Calculated properties

formula, space group, case, theory, remark, result
Zn4O9As2, P2_1/c, "substitutional silicon impurity at the arsenic site, at (0.0, 0.52, 0.21), Wyckoff 4e, for the growth condition that minimizes the defect's E_f", r2SCAN with HSE06 band edges, further charges may be stable, defect formation energy with E_F halfway between the VBM and CBM 1.19 eV
Sc0.1In0.9NbO4, P2/c, random alloy, r²SCAN, -, average volume per atom 12.1 Å3/atom
(011) RbCON4H surface, P-1, "outermost layer N, subsurface N and N, from the bulk band edges", r²SCAN, -, electron affinity 2.02 eV
AsP, C2/m, Ge on P's site, r2SCAN+rVV10 with HSE06 band edges, further charges may be stable, donor level (0/+1) above E_v 0.07 eV; donor level (0/+1) below E_c 0.20 eV
Cu3SrBa2F14, C2/c, "neutral strontium vacancy, at the Sr-rich extreme", r²SCAN, -, formation energy 11.77 eV
(10-10) scandium trialuminide surface, P6_3/mmc, "outermost layer half a layer of Al, subsurface Sc", r²SCAN, -, electron work function 4.17 eV
Zn2BaO3, Immm, substitutional lanthanum impurity at the barium site, HSE06, -, donor level (0/+1) above E_v 3.15 eV; donor level (0/+1) below E_c 0.00 eV
(021) Ta4ScB6 surface, Cmmm, "outermost layer Ta, subsurface B", r²SCAN, -, electron work function 4.15 eV
(001) VZnSF5 surface, P-1, "outermost layer S, subsurface S", r²SCAN, -, electron work function 5.52 eV
(110) Ba5Ru2O11 surface, C2/c, "outermost layer Ba (out of Ba3Ru2), subsurface O, half a layer of O, 2 O, Ba2Ru2 (out of Ba3Ru2) and 2 O, from the bulk band edges", r²SCAN, -, ionization potential 3.37 eV
Ge2SiO6, C2/c, "hydrogen interstitial, under the most favorable growth conditions for the defect", r2SCAN with HSE06 band edges, -, formation energy E_f of the defect with charge +1 for a Fermi level at the top of the valence band -2.29 eV; formation energy E_f of the defect with charge 0 for a Fermi level at the top of the valence band 2.39 eV; formation energy E_f of the defect with charge -1 for a Fermi level at the top of the valence band 6.53 eV
sodium thioarsenite, P2_13, "arsenic interstitial, under the most favorable growth conditions for the defect", r2SCAN with HSE06 band edges, -, defect formation energy with E_F halfway between the VBM and CBM 1.59 eV
Ge3N4, P31c, "(0001) surface, ending in 3 N over 3 Ge, from the bulk band edges", HSE06, -, electron affinity 3.57 eV
4H-silicon carbide, -, scandium–vacancy defect pair (Sc_Si–V_Si), r²SCAN, Sc_Si–v_Si(-3) can rearrange into a lower defect; Sc_Si–v_Si(-4) may not be converged; Sc_Si–v_Si can rearrange into a lower defect, transition level (-4/-3) above E_v 2.63 eV
(110) Ga5Ni surface, I4/mcm, "outermost layer 2 Ga, subsurface Ga and, on the other side, outermost layer Ga, subsurface NiGa", r²SCAN, -, average surface energy 0.74 J/m^2; mean surface stress (f_xx + f_yy)/2 (tension positive) 2.0 N/m
Al4GeO8, C2/m, "substitutional nitrogen impurity at the oxygen site, Wyck. 4i, x/a = 0.44, y/b = 0, z/c = 0.08", r2SCAN with HSE06 band edges, further charges may be stable, "E_ZPL (electron capture, initial charge 0) 3.04 eV; lattice reorganization energy λ (e⁻ capture, initial q = 0) 1.36 eV; average phonon energy ⟨ħω⟩ for electron trapping at a defect of charge 0 76 meV; lower-bound estimate of the Huang–Rhys parameter S for electron trapping in charge state 0 17.9; classical energy barrier to non-radiative electron capture by the defect in charge state 0 0.52 eV; PL band maximum ħω_max for radiative capture of a CBM electron in charge state 0 1.68 eV"
(001) TlKBr4 surface, Pnna, "outermost layer 2 Br, subsurface TlBr2, from the bulk band edges", r2SCAN+rVV10, -, ionization potential 7.37 eV
(10-11) InNb3P6O24 surface, R3, "outermost layer InO, subsurface O and, on the other side, outermost layer O, subsurface PO, O and O", r²SCAN, -, average surface energy 1.41 J/m^2; mean surface stress (f_xx + f_yy)/2 (tension positive) -0.3 N/m
AgC2N3, Pnma, "(010) surface, ending in AgC2N3 over AgC2N3, from the bulk band edges", r2SCAN+rVV10, -, ionization potential 6.35 eV
MgSiAsP, Cc, "arsenic-on-phosphorus antisite defect, under the most favorable growth conditions for the defect", r2SCAN with HSE06 band edges, -, defect formation energy with E_F halfway between the VBM and CBM 0.02 eV
Cd2Br3F, C2/m, -, r2SCAN+rVV10, -, electron affinity E_EA of the free-standing monolayer 3.63 eV; layer thickness between outermost atomic planes 4.44 angstrom; basal spacing of the crystal 6.86 angstrom; shortest interlayer contact 3.69 angstrom
calcium indium sulfide, Cccm, substitutional nickel impurity at the indium site, r2SCAN with HSE06 band edges, -, emission linewidth at 300 K for electron capture by the 0 charge state 0.40 eV
4H-zinc sulfide, -, "sulfur interstitial, under the most favorable growth conditions for the defect", r2SCAN with HSE06 band edges, -, defect formation energy with E_F halfway between the VBM and CBM 2.26 eV
wurtzite GaSb, P63mc, "Si on Ga's site, in the growth that favours it most", r2SCAN+rVV10 with HSE06 band edges, -, formation energy E_f of the defect with charge +1 for a Fermi level at the top of the valence band 0.52 eV; formation energy E_f of the defect with charge 0 for a Fermi level at the top of the valence band 1.25 eV; formation energy E_f of the defect with charge -1 for a Fermi level at the top of the valence band 2.24 eV